First-principles data

When Ga on As's site next to S on As's site in zinc-blende GaAs (space group F-43m) (charge +1, spin 1, about Cs symmetry, nucleus: As with 4 Ga at 2.45 to 2.47 Å, 4.02 Å from the atom with the most spin, mean of 2 alike) is calculated with PBEsol on HSE06 geometries (remark: the ground state is unsure; the isotropic part lacks core polarization; in a test radical the isotropic part was over 25% off the all-electron value), the ⁷⁵As isotropic hfcc is 16.1 MHz and the axial hyperfine interaction parameter b for ⁷⁵As (where A∥ = a + 2b) is 10.8 MHz.